Formula & Space group & Case & Method & Remark & Result & measured \\
\hline
Pb2HfTiO6 & P4/mmm & on the lattice of Pb2HfZrO6 & PBEsol & doubtful & direction-averaged hole mass mh (harmonic mean) 1.683 m0 & - \\
orthorhombic Al3GaAs3Sb & Ima2 & - & PBE & - & direction-averaged hole mass mh (harmonic mean) 0.190 m0 & - \\
tetragonal ordered GaP0.5As0.5 & P-4m2 & - & PBEsol & - & direction-averaged hole mass mh (harmonic mean) 0.144 m0 & - \\
monoclinic ordered Ge0.25Si0.75O2 & C2 & - & RPBE & - & direction-averaged hole mass mh (harmonic mean) 2.463 m0 & - \\
rhombohedral GaScO3 & R32 & lattice parameters set to InGaO3 values & PBE & doubtful & direction-averaged hole mass mh (harmonic mean) 1.224 m0 & - \\
trigonal Zn2Pb2S3Se & P3m1 & lattice parameters set to Cd2Zn2S3Se values & PBEsol & - & direction-averaged hole mass mh (harmonic mean) 0.900 m0 & - \\
Li2TiTeO6 & R3 & - & LDA & doubtful & direction-averaged hole mass mh (harmonic mean) 2.264 m0 & - \\
Sb2AsPS8 & - & freestanding sheet & r²SCAN & - & direction-averaged hole mass mh (harmonic mean) 0.254 m0 & - \\
Y2ScAlN4 & R3m & - & r²SCAN+rVV10 & - & direction-averaged hole mass mh (harmonic mean) 0.433 m0 & - \\
trigonal Al4TeSe2S & P3m1 & - & PBE+D3(BJ) & - & direction-averaged hole mass mh (harmonic mean) 0.312 m0; G_VRH 18.25 GPa; E_Hill 45.51 GPa; elastic stiffness c11 90.18 GPa; elastic stiffness c12 24.10 GPa & - \\
InGaZnO4 & R3m & -3.6% uniaxial strain along [0001] & BLYP & - & direction-averaged hole mass mh (harmonic mean) 1.964 m0; energy relative to the unstrained structure 8.016 meV per atom; σ_uniaxial (tensile > 0) -5.497 GPa & - \\
15R-silicon carbide & R3m & (0001) biaxial strain, ε = +0.75% & GFN1-xTB (tight binding) & - & direction-averaged hole mass mh (harmonic mean) 0.880 m0; energy relative to the unstrained structure 1.904 meV per atom; average in-plane stress (σxx + σyy)/2 (tensile > 0) 3.575 GPa & unstrained SiC (4H, P63mc): hole mass = 1 m_e (300 K) \\